Simulation summary

* TbH3 [P-3c1], (0001) surface, ending in 3 H over H: r²SCAN outward relaxation of surface H atoms relative to the slab center 0.00 angstrom
* PuRuB₂ (plutonium ruthenium boride) [#62], (101) facet, Ru-terminated, with 2 Pu beneath: r²SCAN outward relaxation of surface Ru atoms relative to the slab center -0.26 angstrom
* (001)-oriented orthorhombic palladium monosilicide surface, Si-terminated, with Pd beneath: r²SCAN outward relaxation of surface Si atoms relative to the slab center -0.13 angstrom
* (110)-oriented Ta₂NbO₇F surface [#65], terminated by a half-occupied layer of F, with O beneath: r²SCAN outward relaxation of surface F atoms relative to the slab center 0.51 angstrom